First-principles data

[r2SCAN+rVV10] clean TiN (100) facet, reaction [C5H9O2]* + MoO2Cl2 → Cl* + [C5H9O2]MoO2Cl* at a full inhibitor layer of pivalic acid (bound by tBuCOOH → C5H9O2* + ½ H2; 3.9 per nm²), less one molecule per cell,, lateral cell area: 1.78 nm² (remark: not checked against measurements; a higher saddle may lie on the way; an unconfirmed saddle; other bonds change too; the adsorbed precursor is ionized, so this holds only at about one per cell): reaction barrier from the adsorbed state = 2.07 eV
[HSE06-D3(BJ)//r2SCAN+rVV10] α-cristobalite SiO2(101) with 4.9 single silanols per nm², etch step (*O)3Si(SH) + H2O(g) → (*O)2Si(OH)(SH) + *OH (H2O breaking the Si-O back bond), 1.63 nm² cell (remark: r2SCAN+rVV10 missed its lab check on barriers): activation energy Ea with respect to the adsorbed reactant state = 1.84 eV, barrier height relative to the separated reactants = 1.29 eV, reverse barrier = 0.36 eV
[r2SCAN+rVV10] clean Ge(001)-2×1, strained by −3.0% in its plane, reaction SiH3CH3(g) → SiH2CH3* + H* (dissociative adsorption) at the two atoms of one dimer (bare Ge and bare Ge), 2.41 nm² cell (remark: this method missed its lab check on barriers): energy barrier measured from the adsorbed state = 0.66 eV, transition state energy with respect to the isolated reactants = 0.16 eV, reverse barrier = 1.76 eV, overall energy barrier (largest rise from any state to a later one) = 0.66 eV
[rev-vdW-DF2//r2SCAN+rVV10] clean GaSb (110) facet, reaction In (adatom) + Ga (top layer) → In (top layer) + Ga (adatom) (an adatom's exchange into the top layer), 1.58 nm² slab cell (remark: not checked against measurements): activation barrier = 0.82 eV, reverse barrier = 0.57 eV
[r2SCAN+rVV10] (110)-oriented silicon terminated with one hydrogen per topmost surface atom, reaction AsH3 → AsH2* + H* (opening one of the surface's Si-Si bonds), lateral cell area: 1.25 nm² (remark: this method missed its lab check on barriers): reaction barrier from the adsorbed state = 2.17 eV, TS energy relative to separated reactants = 2.02 eV
[r2SCAN+rVV10] clean GaN(10-10), reaction Ge (adatom) + Ga (top layer) → Ge (top layer) + Ga (adatom) (an adatom's exchange into the top layer), 1.32 nm² cell (remark: not checked against measurements): activation barrier = 1.22 eV, reverse barrier = 1.70 eV
[rev-vdW-DF2//r2SCAN+rVV10] non-crystalline Si3N4 with 4.3 surface NH2 and 4.3 surface NH per square nanometer, reaction RuCpEt(CO)2 → RuC9H10O2* (in which the surface's Si-N bond parts; RuCpEt(CO)2 = dicarbonyl(cyclopentadienyl)(ethyl)ruthenium), lateral cell area: 1.16 nm² (remark: r2SCAN+rVV10 missed its lab check on barriers; its edge-sharing tetrahedra may be unusually reactive; one patch of a glass that a learned potential made; the slab has a lower form): reaction barrier from the adsorbed state = 1.09 eV, TS energy relative to separated reactants = 0.39 eV
[HSE06-D3(BJ)//r2SCAN+rVV10] amorphous Al2O3 surface with an OH density of 7.2 nm⁻², reaction C6H6N* + H2O → aniline + OH* at a full inhibitor layer of aniline (bound by aniline + OH* → C6H6N* + H2O; 4.5 per nm²), lateral cell area: 1.11 nm² (remark: r2SCAN+rVV10 missed its lab check on layers' densities and losses; a higher saddle may lie on the way; one patch of a glass that a learned potential made; the slab has a lower form): reaction barrier from the adsorbed state = 1.34 eV, TS energy relative to separated reactants = 0.49 eV
[RPBE//r2SCAN+rVV10] Si0.5Ge0.5(100)-(2×1), with one H on each dimer atom, etch step (*Ge)2GeF2 + HF(g) + H2O(g) → (*Ge)GeF3 + *GeH + H2O(g) (HF breaking the Ge-Ge back bond, with H2O as the proton's relay; once the site has reacted with 1 HF), 1.22 nm² cell (remark: r2SCAN+rVV10 missed its lab check on barriers; one random arrangement of the alloy): energy barrier from the adsorbed state = 1.64 eV, TS energy relative to separated reactants = 1.48 eV, energy barrier of the back reaction from the adsorbed products = 1.18 eV
[rev-vdW-DF2//r2SCAN+rVV10] amorphous WO3 with 4.1 OH per nm² (a model of tungsten's native oxide), reaction C4H9S* → C4H8 + S* + H* at a full inhibitor layer of butanethiol (bound by BuSH + OH* → C4H9S* + H2O; 4.1 per nm²), 1.46 nm² cell (remark: r2SCAN+rVV10 missed its lab check on layers' densities and losses; one patch of a glass that a learned potential made): activation energy = 1.67 eV, reaction energy with products adsorbed = 0.92 eV, reaction energy ΔE, products fully separated = 1.39 eV, energy cost of desorbing the volatile by-product = 0.48 eV
[HSE06-D3(BJ)//r2SCAN+rVV10] AlN(0001) with a mixed 3:1 NH2:NH3 termination, one group on every top Al atom, reaction N-H* + Mo(C6H6)2 → N-Mo(C6H6)(C6H6·H)*, lateral cell area: 1.00 nm² (remark: r2SCAN+rVV10 missed its lab check on barriers; a lower path may exist; the polar slab has an unscreened field): reaction barrier from the adsorbed state = 3.67 eV
[r2SCAN+rVV10] hydroxylated monoclinic ZrO2(-111) with 4.5 bridging OH nm⁻², reaction BuPO3H2 → O2P(OH)Bu* + H* (by O-H scission; BuPO3H2 = butylphosphonic acid), lateral cell area: 1.33 nm² (remark: this method missed its lab check on barriers; a lower path may exist; includes a rearrangement of the surface): reaction barrier from the adsorbed state = 0.01 eV
[r2SCAN+rVV10] fluorinated β-Ga2O3(010), with 2.9 terminal F and 8.7 bridging F per nm², etch step HBr(g) → Br (on 1 Ga) + H (on 1 O) (HBr splitting its H-Br bond, starting over Ga and O), periodic slab with a lateral area of 1.37 nm² (remark: not checked against measurements; the surface is metastable, as it has a lower form): activation energy Ea with respect to the adsorbed reactant state = 0.47 eV, barrier height relative to the separated reactants = -0.30 eV, reverse barrier = 0.55 eV
[r2SCAN+rVV10] Cu2O(100) with a bridging OH density of 5.6 nm⁻², as a model of the native oxide on Cu, reaction O-H* + SiMe2(NMe2)2 → O-SiMe2(NMe2)* + HNMe2 (SiMe2(NMe2)2 = bis(dimethylamino)dimethylsilane), lateral cell area: 1.43 nm² (remark: this method missed its lab check on barriers): reaction barrier from the adsorbed state = 0.84 eV, TS energy relative to separated reactants = -0.23 eV
[HSE06-D3(BJ)//r2SCAN+rVV10] otherwise clean (10-10)-oriented GaN surface, reaction CH3* + H* → CH2* + H2(g) (elimination from an adsorbed fragment; the group's H leaves with the other site's H) at two bonded surface atoms (Ga-CH3 and N-H), 1.32 nm² slab cell (remark: not checked against measurements): activation barrier = 4.84 eV
[ωB97M-V//r2SCAN+rVV10] amorphous HfO2 surface with an OH density of 6.7 nm⁻², reaction BuNH2 → C4H10N* + H* (by N-H scission; BuNH2 = butylamine), lateral cell area: 1.19 nm² (remark: r2SCAN+rVV10 missed its lab check on barriers; a lower path may exist; one patch of a glass that a learned potential made): reaction barrier from the adsorbed state = 1.33 eV, TS energy relative to separated reactants = -0.24 eV